With r2SCAN+rVV10, we obtain for CaMo6Te8 (R-3, #148) a highest plasma frequency of 1.21 eV and a ratio of the highest to the middle plasma frequency of 1.0.